Calculated properties

low-density amorphous InGaZnO₄ (5.24 g/cm³) containing one interstitial N₂ molecule (sites beside voids, averaged) was studied in r2SCAN + transition-state theory (remark: a learned potential made the glass; not checked against measurements; a lower hop is often missed; one hop doesn't show how mobile it is), where its log10 of the lowest-energy-barrier N₂ hop rate per second at 100 °C (charge 0) equals -11.2, its log10 of the lowest-energy-barrier N₂ hop rate per second at 250 °C (charge 0) equals -4.7 and its log10 of the lowest-energy-barrier N₂ hop rate per second at 400 °C (charge 0) equals -1.0.
An O atom (bonded to 2 In and 2 Zn; 3.90 Å from the defect) at interstitial H (charge +1; as a hydroxyl; nearest metals Zn at 2.5 Å, Zn at 2.5 Å, In at 2.6 Å, Zn at 2.9 Å and Zn at 2.9 Å) in amorphous InZnO_x (In/Zn = 1/1) was studied in LAK on r2SCAN geometries (remark: such values missed their lab check; a learned potential made the glass), where its C_Q(¹⁷O) equals -1.45 MHz.